First-principles data

Crystal & Space group & Theory & Result \\
\hline
Cu3ZnF7 & R3m & r²SCAN & closest Zn–F contact distance 1.86 angstrom; closest Cu–F contact distance 1.92 angstrom \\
Cu₅Zn₄Te₃O₁₈ & C2/c & r²SCAN & closest Cu–O contact distance 1.90 angstrom; closest Te–O contact distance 1.91 angstrom; closest Zn–O contact distance 1.91 angstrom \\
Ba₄OSe₃ & Pmm2 & r²SCAN+rVV10 & closest Ba–O contact distance 2.48 angstrom; closest Ba–Se contact distance 3.17 angstrom \\
SrGdAgS₃ & C2/m & r²SCAN & closest Ag–S contact distance 2.53 angstrom; closest Gd–S contact distance 2.77 angstrom; closest Sr–S contact distance 3.01 angstrom \\
Cs₂NiH₄F₁₀ & P2₁/c & r²SCAN+U & closest H–F contact distance 0.96 angstrom; closest Ni–F contact distance 1.77 angstrom; closest Cs–F contact distance 3.06 angstrom \\
C₁₆H₁₀CoN₁₂ & C2/m & r²SCAN+rVV10 & closest N–H contact distance 1.03 angstrom; closest C–H contact distance 1.08 angstrom; closest C–N contact distance 1.16 angstrom; distance between nearest nitrogen atoms 1.30 angstrom; closest Co–N contact distance 2.07 angstrom \\
CoIn₈ & P6̄2m & r²SCAN & closest Co–In contact distance 2.73 angstrom; distance between nearest indium atoms 3.03 angstrom \\
YMn3Ni2 & Cmmm & r²SCAN & closest Mn–Ni contact distance 2.52 angstrom; closest Y–Ni contact distance 2.97 angstrom \\
Mn₃Pd₄Sn & I4/mmm & r²SCAN & closest Mn–Pd contact distance 2.72 angstrom; closest Pd–Sn contact distance 2.79 angstrom \\
Ca4Pt3Ag & R-3m & r²SCAN & closest Ca–Pt contact distance 2.95 angstrom; closest Ca–Ag contact distance 3.07 angstrom \\
Ba8Au2O & C2/m & r²SCAN+rVV10 & closest Ba–O contact distance 2.67 angstrom; closest Ba–Au contact distance 3.17 angstrom \\
Al(TeO₃)F & P2₁/c & r²SCAN & closest Al–F contact distance 1.85 angstrom; closest Al–O contact distance 1.86 angstrom; closest Te–O contact distance 1.87 angstrom \\
MnPd₃In & C2/c & r²SCAN & closest Mn–Pd contact distance 2.68 angstrom; closest Pd–In contact distance 2.71 angstrom \\
Sr₂CuTiSe₅ & Cmc2₁ & r²SCAN & closest Cu–Se contact distance 2.36 angstrom; closest Ti–Se contact distance 2.57 angstrom; closest Sr–Se contact distance 3.04 angstrom \\
Cu₃MgCr₄O₁₂ & Im3̄ & r²SCAN+U & closest Cu–O contact distance 1.86 angstrom; closest Cr–O contact distance 1.93 angstrom; closest Mg–O contact distance 2.53 angstrom \\
NbOF3 & P-421m & r²SCAN+rVV10 & closest Nb–O contact distance 1.80 angstrom; closest Nb–F contact distance 1.84 angstrom \\